Simulation summary

crystal  symmetry  case  method  remark  result  lab value
Ni$_3$PdSi$_4$  P2$_1$/m  -  PET-OMat-S (machine-learned potential)  -  formation energy -0.5 eV per atom  -
graphite (C)  P63/mmc  neutral H interstitial, 36-atom cell  optB88-vdW  doubtful: the moment doesn't fit the electron count, so bands are partly filled on this k-mesh  net spin moment of the cell 0.750 μB; largest spin moment on one atom 0.115 μB  -
B2AsSb  R3m  (11-20) surface, 5.4 Å film  DFT-PBE  -  work function 5.2 eV  -
TlAlBr4  C2/m  sheet, 1 layer  rev-vdW-DF2  -  mean distance to the nearest neighbour 2.634 Å; height between the outermost atoms 3.083 Å; lattice constant a 3.808 Å; lattice constant b 8.134 Å  -
ScLuY$_2$O$_6$  P3m1  substitutional fluorine on the oxygen site (next to 1 Lu and 3 Y), site fraction 1/18  DFT-r2SCAN  -  computed widest gap near the Fermi level 4.401 eV; computed gap between filled and empty levels 0.000 eV  -
Rh$_2$CeP$_2$  P4/nmm  (100) surface, 8.2 Å thick film  DFT-PBEsol  -  work function 4.0 eV  -
Cr$_4$O$_4$Br$_3$Cl  -  2D sheet  DFT-PBEsol  -  largest spin moment on one atom 2.380 μB; energy of mixing from CrOBr and CrOCl as such sheets -0.395 meV/atom  -
Bi$_2$Sb$_2$S$_3$Te$_3$  Cm  neutral missing sulfur atom (site 1 of 3), 30-site supercell  r2SCAN+D3(BJ)  -  mean outward shift of the defect site's first shell of neighbours -0.098 Å; largest shift of a host atom 0.225 Å  -
cubic boron nitride  -  -  DFT (LDA)  -  computed band gap 4.3 eV  band gap = 6.4 eV (zincblende, 300 K, indirect)
Sn$_5$Li$_2$  P4/mbm  (100) surface, 10.2 Å thick film  vdW-DF-cx  -  work function 3.7 eV  -
TiNbCN  R3m  (11-20) surface, 7.7 Å film  DFT-PBE  -  surface energy 2.8 J/m²  -
Bi$_4$S$_3$Te$_3$  Cm  2D sheet, 1 monolayer  PBE+D3(BJ)  -  formation energy -0.2 eV per atom  -